DFT results

Calculations on YP3 (R-3m) with r²SCAN+rVV10 yield a ρ of 3.50 g/cc, a signed distance to the hull of all other phases (positive above) of 206 meV/atom and a crystal binding energy relative to isolated atoms of 4.51 eV per atom.
Calculations on Sr10As9 (R-3m) with r²SCAN+rVV10 yield a ρ of 4.30 g/cc, a crystal binding energy relative to isolated atoms of 3.71 eV per atom and a N(E_F) of 0.121 per eV per atom.
Calculations on anti-Th3P4-type La4Sb3 with r²SCAN yield a ρ of 6.65 g/cc, a signed distance to the hull of all other phases (positive above) of 7 meV/atom, a crystal binding energy relative to isolated atoms of 4.66 eV per atom and a N(E_F) of 1.19 per eV per atom.
With r²SCAN, we obtain for NaSrSn2 (Cmcm) a ρ of 4.58 g/cc, a crystal binding energy relative to isolated atoms of 2.72 eV per atom and a N(E_F) of 0.319 per eV per atom.